r2SCAN+U predicts that monoclinic Ge2MoO6 (C2/c, #15) has a net moment of 0.22 μB/atom.

HSE06+SOC gives CB electrons in triclinic C12H10Cl2HgN2O4 (P-1, #2) (remark: The electrons are so heavy that they may hop rather than move in bands, which the calculation assumes) a highest power factor over relaxation time (300 K) of 3.9 ×10¹⁰ W/(m K² s), a highest power factor over relaxation time (600 K) of 7.8 ×10¹⁰ W/(m K² s) and a highest power factor over relaxation time (900 K) of 9.6 ×10¹⁰ W/(m K² s).

DFT-r2SCAN predicts that orthorhombic ordered Mg0.5Zn0.5O (Pmc21, #26) has a largest shear thickness coupling k2 of 20.9 %, a largest clamped film e31f of 1.44 C/m² and a largest harvesting figure of 26.1 GPa.

DFT-r2SCAN gives GaCr3HfSe8 (R3m) (at 300 K) a cubic forces at classical thermal displacements percent of harmonic of 17, a four phonon percent of heat carrying phonons scattering of 4 and a tunnelling percent of conductivity of 1.

DFT-r2SCAN predicts that rhombohedral ZrNF (zirconium nitride fluoride) (R-3m, #166) has an electronic permittivity of 5.45, an ionic permittivity of 16.0, a refractive index of 2.34, a birefringence of 0.388, a reflectance below the gap of 0.160 and an electronic polarisability of 5.04 Å³ per formula unit.

DFT-r2SCAN gives rocksalt yttrium phosphide (Fm-3m, #225) a superconducting temperature at other mu star (0.10) of 0.00 K and a superconducting temperature at other mu star (0.16) of 0.00 K.

DFT-r2SCAN predicts that shandite-type Co3In2S2 has a mean phonon frequency of 207 cm-1, a Debye temperature of the mean phonon frequency of 397 K, a widest phonon gap of 19 cm-1, a zero point energy of 38.5 meV/atom and an isochoric specific heat at 298 K of 0.336 J/(g K).

HSE06+SOC gives rhombohedral ordered Ga0.5Al0.5O (R-3m, #166) a undoped conductivity over relaxation time (300 K) of 1.5 ×10¹⁸ per Ω m s, a undoped conductivity over relaxation time (600 K) of 8.1 ×10¹⁸ per Ω m s and a undoped conductivity over relaxation time (900 K) of 17 ×10¹⁸ per Ω m s.

r2SCAN+SOC predicts that holes in orthorhombic PbS (lead sulfide) (Cmcm, #63) (remark: The undoped crystal's own electrons and holes change the coefficient by 10 μV/K or more up to 10¹⁸ per cm³ at 900 K, and the second set's often at heavier doping and lower temperature too. Those values hang on the gap, and on giving electrons and holes the same relaxation time. r2SCAN usually makes a gap too narrow. HSE06 gives these bands a gap of 1.29 eV) has a highest power factor over relaxation time (300 K) of 17 ×10¹⁰ W/(m K² s), a highest power factor over relaxation time (600 K) of 43 ×10¹⁰ W/(m K² s) and a highest power factor over relaxation time (900 K) of 84 ×10¹⁰ W/(m K² s).

r2SCAN+SOC predicts that CB electrons in orthorhombic GaVO4 (gallium vanadate) (Cmcm, #63) has a Seebeck coefficient at 900 K (doping 1e+18 per cm³) of -892 μV/K, a Seebeck coefficient at 900 K (doping 1e+19 per cm³) of -693 μV/K, a Seebeck coefficient at 900 K (doping 1e+20 per cm³) of -495 μV/K and a Seebeck coefficient at 900 K (doping 1e+21 per cm³) of -295 μV/K.

PBEsol+U gives SrCaCo(PO4)2 (P-1) an electronic permittivity of 3.16, an ionic permittivity of 6.38, a refractive index of 1.78, a birefringence of 0.047, a reflectance below the gap of 0.078 and an electronic polarisability of 16.2 Å³ per formula unit.

DFT-HSE06 gives CB electrons in trigonal Nd2O2(CN2) (neodymium dioxymonocyanamide) (P-3m1, #164) a highest power factor over relaxation time (with a coefficient of at least 100 microvolt per K, 300 K) of 13 ×10¹⁰ W/(m K² s).